DFT-r2SCAN predicts that CaRhAl11 (C2/m) has an imaginary part of the interband dielectric function at 3 eV of 16 and an imaginary part of the interband dielectric function at 5 eV of 4.9.

DFT-r2SCAN gives In3ZnSr2 (Pmm2) an imaginary part of the interband dielectric function at 3 eV of 11 and an imaginary part of the interband dielectric function at 5 eV of 4.1.

DFT-r2SCAN gives Ni4Ca2Ge3Si (P-4m2) an imaginary part of the interband dielectric function at 3 eV of 6.8 and an imaginary part of the interband dielectric function at 5 eV of 8.6.

DFT-r2SCAN predicts that ReLu2C2 (Pnma) has an imaginary part of the interband dielectric function at 3 eV of 13 and an imaginary part of the interband dielectric function at 5 eV of 6.8.

DFT-r2SCAN gives ZnRh4Hf3 (R-3m) an imaginary part of the interband dielectric function at 3 eV of 14 and an imaginary part of the interband dielectric function at 5 eV of 15.

DFT-r2SCAN gives AgS (P6_3/mmc) an imaginary part of the interband dielectric function at 3 eV of 3.5 and an imaginary part of the interband dielectric function at 5 eV of 4.0.

DFT-r2SCAN predicts that Sr2PdZn7 (P-4m2) has an imaginary part of the interband dielectric function at 0.5 eV of 91, an imaginary part of the interband dielectric function at 0.75 eV of 54, an imaginary part of the interband dielectric function at 1 eV of 39, an imaginary part of the interband dielectric function at 1.25 eV of 29, an imaginary part of the interband dielectric function at 1.5 eV of 19 and an imaginary part of the interband dielectric function at 2 eV of 11.

DFT-r2SCAN predicts that Ga3Au4PdSr2 (P-4m2) has an imaginary part of the interband dielectric function at 3 eV of 6.1 and an imaginary part of the interband dielectric function at 5 eV of 5.4.

DFT-r2SCAN predicts that NbTiCP (P6_3mc) has an imaginary part of the interband dielectric function at 0.5 eV of 61, an imaginary part of the interband dielectric function at 0.75 eV of 49, an imaginary part of the interband dielectric function at 1 eV of 41, an imaginary part of the interband dielectric function at 1.25 eV of 32, an imaginary part of the interband dielectric function at 1.5 eV of 27 and an imaginary part of the interband dielectric function at 2 eV of 19.

r2SCAN+rVV10 predicts that scandium(I) chloride (R-3m) has an imaginary part of the interband dielectric function at 3 eV of 5.1 and an imaginary part of the interband dielectric function at 5 eV of 2.2.

DFT-r2SCAN gives Tb3Cu4Si4 (Immm) an imaginary part of the interband dielectric function at 3 eV of 17 and an imaginary part of the interband dielectric function at 5 eV of 10.

r2SCAN+rVV10 gives ZnRhBa2N (P4/mmm) an imaginary part of the interband dielectric function at 3 eV of 5.5 and an imaginary part of the interband dielectric function at 5 eV of 4.7.